TaPd in P4/mmm
functional: DFT-r2SCAN
remark: without LO-TO splitting
highest zone-center phonon frequency: 180 cm-1

Ru3Ni in #25
functional: MACE-MPA-0 (machine-learned potential)
remark: without LO-TO splitting
highest zone-center phonon frequency: 203 cm-1

B6P2AsSb3 in #156
functional: DFT-r2SCAN
remark: without LO-TO splitting
highest zone-center phonon frequency: 756 cm-1

LaFe2Ge2 in I4/mmm
functional: DFT (LDA)
remark: without LO-TO splitting
highest zone-center phonon frequency: 327 cm-1

LiCdPTe4 in I-4, -2.4% uniaxial strain along [110]
functional: DFT-PBEsol
remark: without LO-TO splitting
highest zone-center phonon frequency: 354 cm-1

BaSrPdAl in #160
functional: DFT-PBEsol
remark: without LO-TO splitting
highest zone-center phonon frequency: 269 cm-1

NbPd2 in Immm, -3% biaxial strain in the (100) plane
functional: DFT-HSE06
remark: without LO-TO splitting
highest zone-center phonon frequency: 225 cm-1

Na2ZnGeS3Te in #8
functional: DFT-r2SCAN
remark: without LO-TO splitting
highest zone-center phonon frequency: 381 cm-1

MgZr3N in Pmmm
functional: DFT-PBEsol
remark: without LO-TO splitting
highest zone-center phonon frequency: 584 cm-1

TiAlC2 in #123
functional: DFT-PBEsol
remark: without LO-TO splitting
highest zone-center phonon frequency: 600 cm-1

CoPdNi2 in R3m, +2.4% biaxial strain in the (0001) plane, other dimensions held
functional: DFT-r2SCAN
remark: without LO-TO splitting
highest zone-center phonon frequency: 273 cm-1

LiTiPdIn in F-43m
functional: DFT-PBEsol
remark: without LO-TO splitting
highest zone-center phonon frequency: 400 cm-1

GaAl2P2As in #156, under uniaxial strain of -1% in the [11-20] direction
functional: DFT-r2SCAN
remark: without LO-TO splitting
highest zone-center phonon frequency: 442 cm-1

SrPdAs in #194, keeping the SrPdP lattice
functional: DFT-PBEsol
remark: without LO-TO splitting
highest zone-center phonon frequency: 289 cm-1

MgTa2C in R-3m
functional: DFT-PBEsol
remark: without LO-TO splitting
highest zone-center phonon frequency: 685 cm-1

NiAs-type NbS, (10-10) biaxial strain, ε = -3%
functional: DFT-r2SCAN
remark: without LO-TO splitting
highest zone-center phonon frequency: 403 cm-1

Ge7Sn3 in Imm2
functional: DFT-PBEsol
remark: without LO-TO splitting
highest zone-center phonon frequency: 257 cm-1

InSbSeTe2 in #12
functional: rVV10
remark: without LO-TO splitting
highest zone-center phonon frequency: 166 cm-1

Ta2O5 in Cmmm
functional: DFT-PBEsol
remark: without LO-TO splitting
highest zone-center phonon frequency: 849 cm-1

LiBrF2 in P63/mmc
functional: PET-MAD-S 1.6 (machine-learned potential)
remark: without LO-TO splitting
highest zone-center phonon frequency: 514 cm-1

CdHgTeSe in #8
functional: DFT-r2SCAN
remark: without LO-TO splitting
highest zone-center phonon frequency: 175 cm-1

NiSiO3 in R-3, on the lattice of NiGeO3
functional: MACE-MPA-0 (machine-learned potential)
remark: without LO-TO splitting
highest zone-center phonon frequency: 688 cm-1

Ca2CuSnN in #123
functional: MACE-MPA-0 (machine-learned potential)
remark: without LO-TO splitting
highest zone-center phonon frequency: 682 cm-1

KAgZn3O4 in #8, (010) biaxial strain, ε = +2.4%
functional: DFT-PBEsol
remark: without LO-TO splitting
highest zone-center phonon frequency: 557 cm-1